formula & functional & energy relative to the starting structure [eV] \\
\hline
Si: silicon with 4 Si added, in charge state +2, structure 1587c9 & PBEsol & 1.47 \\